Calculated properties

Crystal & Space group & System & Method & Remark & Result \\
\hline
Ga3 N1 P1 Sb1 & P3m1 & - & DFT (LDA) & - & lowest optical phonon frequency at Γ (imaginary shown as negative) 45.58 cm^-1 \\
ScAg3As2O8 & C2/m & - & MS2 & - & electron effective mass 0.36 m_e \\
Ge1 Li1 Rh1 Ti1 & F$\bar{4}$3m & - & DFT (LDA) & - & lowest optical phonon frequency at Γ (imaginary shown as negative) 206.0 cm^-1; mean high-frequency relative permittivity 19.95; directionally averaged long-wavelength refractive index 4.466; refractive index difference n$_{e}$ − n$_{o}$ 0.000 \\
PdSiP2 & Ima2 & - & DFT-r2SCAN & - & heat of formation -0.2 eV per atom \\
ordered Mg$_{0.5}$Hg$_{0.5}$S & P3m1 & - & rMS-RPBEl & - & electron effective mass 0.14 m_e \\
Co4 Mg3 V1 & R$\bar{3}$m & - & DFT-r2SCAN & - & heat of formation 0.2 eV per atom \\
Co5 Fe1 Ni6 & Immm & - & MACE-MPA-0 (machine-learned potential) & - & cell volume per atom 11 A^3/atom \\
Kr (krypton) & R$\bar{3}$m & - & HSE06+D3 & - & cell volume per atom 56 A^3/atom \\
Ag1 Au2 Ni3 Pb2 & Amm2 & - & OFR2 & doubtful: the average over energy may be far from the value at the Fermi level itself, and can even change the other way & electronic density of states near the Fermi level (within about 0.2 eV) 0.598 states/eV per atom \\
Ti$_{4}$SiC$_{3}$ MAX phase & - & - & PET-OMAD-S (machine-learned potential) & - & bulk elastic modulus 194 GPa \\
WPd3 & P4/mmm & - & PBEsol+SOC & - & electronic density of states near the Fermi level (within about 0.2 eV) 0.801 states/eV per atom \\
HgSbAs & R3m & - & r²SCAN+D3(BJ) & - & heat of formation 0.1 eV per atom \\
Cu6 Ir1 Ni1 & P4/mmm & biaxially strained by +1% in the (001) plane & DFT-r2SCAN & - & unit-cell parameter a 5.211 Å; length of lattice vector c 3.471 Å; density 11.14 g cm⁻³; average nearest-neighbor distance 2.511 Å; shortest bond length from Ni to its first coordination sphere 2.490 Å; longest center-to-vertex distance in the Ni coordination polyhedron 2.605 Å \\
ordered Mg$_{0.5}$Zn$_{0.5}$Se & I$\bar{4}$2d & - & DFT (LDA) & - & cell volume per atom 23 A^3/atom \\
Au1 Lu1 S1 Se1 & C2/m & - & AM05 & - & directionally averaged hole effective mass (harmonic mean) 0.306 m_e \\
LaYO$_{3}$ (lanthanum yttriate) & Imma & +2% equibiaxial strain in (100), other strain components zero & DFT-HSE06 & - & electron effective mass 0.62 m_e \\
Mg1 S2 Sn1 & P4/nmm & - & N12-SX & - & 589 nm reflectivity 35.38 %; refractive index at 589 nm 3.914; refractive index at 193 nm 2.322; extinction coefficient at 193 nm 1.714 \\
Ba2 Ir1 Pt1 Se6 & Fm$\bar{3}$m & at 4 gigapascals & MS0 & - & electronic density of states near the Fermi level (within about 0.2 eV) 1.056 states/eV per atom \\
hexagonal MnFeGe & - & - & WC & - & electronic density of states near the Fermi level (within about 0.2 eV) 1.237 states/eV per atom; spin polarization ratio near the Fermi energy -33.36 %; maximum local spin moment 2.679 μ_B \\
Cd4ZnHgSe5Te & Cm & -3% uniaxial strain along [001] & DFT-PBEsol & doubtful: the gap is so narrow that the bands may be crossed or inverted & calculated minimum direct energy gap 0.121 eV \\
Cu1 N2 Nb1 & R$\bar{3}$m & - & DFT-HSE06 & - & cell volume per atom 12 A^3/atom \\
YAgSSe & P21 & at 8 GPa & DFT-r2SCAN & - & cell volume per atom 21 A^3/atom \\
Ag1 Li5 S4 & C2/m & - & DFT-r2SCAN & doubtful & directionally averaged hole effective mass (harmonic mean) 1.481 m_e \\
YAlSi2 & P-3m1 & - & DFT (LDA) & - & heat of formation -0.5 eV per atom \\